DFT results

With SevenNet-0 (machine-learned potential), we obtain for Co2PdPtNi2 (space group P3m1) (-1.6% uniaxial strain along [0001]) an average volume per atom of 12.6 Å³/atom.
Calculations on InAlN₂ (space group R3̄m) with GGA-PBE yield an average volume per atom of 10.7 Å³/atom.
Calculations on RuFe₃C₄ (space group R3) with GGA-PBEsol yield an average volume per atom of 8.7 Å³/atom.
With PET-OMat-S+D3(BJ) (machine-learned potential), we obtain for ZrSn₄S₈Se₂ (space group P3m1) ((0001) in-plane biaxial strain of +1.5%) an average volume per atom of 23.4 Å³/atom.